DFT results

Q: What does GGA-PBEsol give for rhombohedral ordered In0.8Ga0.2P0.2Sb0.8 [R3m, #160]?
A: The volume is 31 Å³/atom.

Q: What does optPBE-vdW give for orthorhombic ordered Sc0.75Al0.25N [Amm2, #38]?
A: The volume is 14 Å³/atom.

Task: estimate the GGA-PBEsol result for monoclinic ordered Ta0.5Nb0.5As0.5P0.5 [Pc, #7] (ε_biax = +1% in the (010) plane).
Answer: lowest optical phonon at the zone centre (negative if imaginary) 115.1 cm⁻¹

Task: estimate the rVV10 result for monoclinic BeZnI2Br2 [C2, #5].
Answer: calculated band gap 3.1 eV